First-principles data

Crystal  Space group  Case  Method  Energy relative to the unstrained cell [meV/atom]  Mean in-plane stress, positive in tension [GPa]
hexagonal MoRe6Co  P-6m2  +3% biaxial strain in the (11-20) plane  DFT (PBEsol)  44.64  16.14